Calculations on YMg2Zn10 (Fmmm) with DFT (r2SCAN) yield a reflectivity at 450 nm of 71 %, a reflectivity at 550 nm of 71 %, a reflectivity at 633 nm of 70 % and a reflectivity at 650 nm of 70 %.
With r2SCAN+rVV10, we obtain for orthorhombic NiS<sub>5</sub>V<sub>2</sub> (Cmcm) a ΔE<sub>f</sub> of -0.85 eV per atom.